Computed values

r2SCAN+rVV10 predicts that the reaction Ni(CO)4 → Ni(CO)3* + CO* (dissociative adsorption) on bare Ir(111) (1.02 nm² cell) (remark: this method missed its lab check on barriers) has an activation energy from the adsorbed state of 0.02 eV, a transition-state energy relative to the separated reactants of -4.00 eV and a barrier for the reverse reaction of 0.48 eV. r2SCAN+rVV10 gives the reaction SiMe3* → SiMe2* + Me* (further dissociation; following SiMe3(NMe2) → SiMe3* + NMe2*; the grafted Si is bonded to one Al of the surface) on clean Al(111) (1.10 nm² cell) (remark: not checked against measurements) an activation barrier from the start of the path of 1.30 eV and a barrier for the reverse reaction of 1.01 eV. r2SCAN+rVV10 gives the reaction HfCl4 → HfCl3* + Cl* on (0001)-oriented wurtzite ZnO with a hydroxyl-terminated surface carrying 5.6 bridged OH groups/nm² (1.08 nm² cell) (remark: this method missed its lab check on barriers; includes a rearrangement of the surface; the polar slab has an unscreened field) an activation barrier from the adsorbed state of 0.49 eV. RPBE//r2SCAN+rVV10 predicts that the reaction SiH2Cl* → SiHCl* + H* (decomposition of an adsorbed fragment; the group's H moves to a surface Si atom that is three or more bonds from its site, and its Si atom bonds to a surface Si atom that is two bonds from its site) at the two atoms of one dimer (Si-SiH2Cl and Si-Cl) on otherwise clean Si(001)-2×1 at ε∥ = +3.0% (2.51 nm² cell) (remark: r2SCAN+rVV10 missed its lab check on barriers; a bare dimer is flat rather than buckled in some state; a lower path may exist; on this stretched face a flat dimer may be lower) has a reaction barrier of 1.38 eV and a barrier for the reverse reaction of 2.14 eV. rev-vdW-DF2//r2SCAN+rVV10 gives the reaction MoO2Cl2 → MoOCl2* + O* on bare NiAl(110) (0.92 nm² cell) (remark: r2SCAN+rVV10 missed its lab check on barriers; a structure isn't fully relaxed; other bonds change too) an activation barrier from the adsorbed state of 0.74 eV. HSE06-D3(BJ)//r2SCAN+rVV10 gives the reaction Cl* + H* → HCl(g) (recombinative desorption) at the two atoms of one dimer (Si-Cl and Si-H) on otherwise clean Si(001)-2×1, with one Ga atom just under the site (2.36 nm² cell) (remark: r2SCAN+rVV10 missed its lab check on barriers; a lower path may exist; no saddle was found) a reaction barrier of 2.76 eV. rev-vdW-DF2//r2SCAN+rVV10 predicts that the etch step (*Ge)SiI3 + I2(g) → *GeI + SiI4(g) (I2 breaking the last Si-Ge back bond) on (111) surface of germanium with every outermost atom terminated by a single hydrogen atom (1.25 nm² cell) (remark: r2SCAN+rVV10 missed its lab check on barriers; a lower path may exist) has an activation energy from the adsorbed state of 1.42 eV, a transition-state energy relative to the separated reactants of 0.84 eV, an energy barrier for the back reaction from the adsorbed product complex of 2.40 eV and an overall E$_a$ (max. rise from any state to a later one, incl. desorption) of 1.42 eV. rev-vdW-DF2//r2SCAN+rVV10 gives the etch step Cl2(g) → 2 Cl (each on 1 Ir) (Cl2 breaking its Cl-Cl bond) on clean IrO$_2$(110) slab (1.20 nm² cell) (remark: not checked against measurements; the saddle may be that of another motion) an activation energy from the adsorbed state of 0.04 eV and a transition-state energy relative to the separated reactants of -1.43 eV.